PBE run on SnPbCu7 [P4/nmm, tetragonal] finished: crystal density = 8.81 g cm⁻³, signed distance to the hull of all other phases (positive above) = 35 meV per atom, atomization energy per atom = 3.39 eV/atom, density of states at the Fermi level = 0.34 per eV per atom
PBE run on ZnSr2As2 [Pmmn, orthorhombic] finished: crystal density = 4.70 g cm⁻³, signed distance to the hull of all other phases (positive above) = 8 meV per atom, atomization energy per atom = 3.02 eV/atom
PBE run on MnCr2B3 [Cmcm, orthorhombic] finished: crystal density = 6.36 g cm⁻³, signed distance to the hull of all other phases (positive above) = 8 meV per atom, atomization energy per atom = 5.66 eV/atom, density of states at the Fermi level = 0.61 per eV per atom
PBE run on Pt5RhY2 [P4/mmm, tetragonal] finished: crystal density = 15.03 g cm⁻³, signed distance to the hull of all other phases (positive above) = 14 meV per atom, atomization energy per atom = 6.13 eV/atom, density of states at the Fermi level = 0.97 per eV per atom
PBE run on orthorhombic Co2C finished: crystal density = 7.66 g cm⁻³, atomization energy per atom = 5.77 eV/atom; vs experiment: density = 7.67 g/cm³ (X-ray density)
PBE run on ThAs2O7 [C2/c] finished: crystal density = 3.94 g cm⁻³, signed distance to the hull of all other phases (positive above) = -45 meV per atom, atomization energy per atom = 5.43 eV/atom; vs experiment: ThAs2O7 (β, orthorhombic): density = 5.6 g/cm³
r2SCAN+rVV10 run on Ti3Na2Br8 [R3m, rhombohedral] finished: crystal density = 4.04 g cm⁻³, signed distance to the hull of all other phases (positive above) = 46 meV per atom, atomization energy per atom = 3.67 eV/atom
r2SCAN run on Be2NiHf [Cmcm, orthorhombic] finished: crystal density = 8.79 g cm⁻³, signed distance to the hull of all other phases (positive above) = 90 meV per atom, atomization energy per atom = 4.96 eV/atom, density of states at the Fermi level = 0.60 per eV per atom